Simulation summary

Task: estimate the PBEsol on HSE06 geometries result for interstitial Y in diamond cubic Si in Fd-3m (charge 0, spin 3/2, about Td symmetry, nucleus: Si with 4 Si at 2.35 to 2.36 Å, 8.07 Å from the atom with the most spin, mean of 24 alike) (remark: the ground state is unsure; probably depends on the cell's size; rough, as it's sensitive to the k-mesh; the isotropic part lacks core polarization).
Answer: isotropic ²⁹Si hyperfine coupling a -5.05 MHz and axial ²⁹Si hyperfine coupling b (A∥ = a + 2b) -0.07 MHz